Simulation summary

Formula; Symmetry; System; Functional; Remark; Result
MnCoSe2; P-4m2, #115; -; rVV10; doubtful; "elastic constant C12 26.26 GPa; elastic constant C13 16.63 GPa; elastic constant C33 36.50 GPa; elastic constant C44 10.95 GPa; largest spin moment on one atom 2.603 μB; Poisson's ratio (Hill average) 0.255"
LiBi2NbSe6; C2/m, #12; -; GGA-PBEsol; -; volume 27.3 Å³ per atom
Zr3TiS2Se6; C2/m, #12; -; r2SCAN+D3(BJ); -; mean distance from the Zr site to its 6 nearest neighbours 2.639 Å
Ta3Cr2Mo4; P-3m1, #164; uniaxial strain ε = +1.5% along [1-100]; GGA-PBEsol; -; "density of states within about 0.2 eV of the Fermi level 0.583 states/eV per atom; energy relative to the unstrained cell 2.324 meV/atom; uniaxial stress, positive in tension 3.255 GPa"